iridium tantalum oxide (IrTaO4) (#13) by r²SCAN => V/N 11 A^3/atom
KScSeS (P3m1), (01-12) surface by r2SCAN+rVV10 => surface energy 0.6 J/m²
Ba-Pd-Cd compound BaPd4Cd (#65) by r²SCAN => V/N 20 A^3/atom
VBO4 (#82) by r2SCAN+rVV10 => net magnetic moment μ 0.0 Bohr magnetons per atom